First-principles data

BaAu3In3 in Pmmn, #59 by GGA-PBEsol (remark: doubtful: the differences between the cells may be largely numerical noise or rounding) -> G_VRH 23.89 GPa, polycrystalline Young's modulus (Hill) 64.47 GPa
Ni4In2Sn5Bi in P-42m, #111 by r²SCAN -> volume 20.4 Å³ per atom
Ga6Al9As2P10Sb3 in C2, close pair by HSE06 -> a-axis lattice constant 5.633 angstrom, lattice constant b 28.16 angstrom, c lattice constant 8.907 angstrom, shortest As–As distance 3.921 angstrom
MgPt5Pd2 in I4/mmm, #139 by r²SCAN -> formation energy per atom -0.35 eV atom⁻¹
TaMn2Si in Fm-3m by HSE06 (remark: doubtful: the cells may be in different spin or electronic states, so their differences needn't come from the stated change) -> electronic DOS in a window of about ±0.4 eV centered on the Fermi energy 0.453 states/eV per atom, highest spin moment of any atom 0.771 μB
HfPtTe4 in P-3m1, #164, neutral Pt vacancy (V(Pt)), 24-atom cell by r2SCAN+rVV10 -> electronic DOS in a window of about ±0.4 eV centered on the Fermi energy 0.319 states/eV per atom
ordered Sn0.25Ge0.75Se2 in C2, #5, neutral Ge vacancy (V(Ge)) (site 1 of 2), 36-atom cell, from the pure elements by GGA-PBEsol -> formation energy 2.37 eV
SrPdIn in P-6m2, #187, neutral Pd vacancy (V(Pd)), 36-atom cell by HSE12s -> electronic DOS in a window of about ±0.4 eV centered on the Fermi energy 0.553 states/eV per atom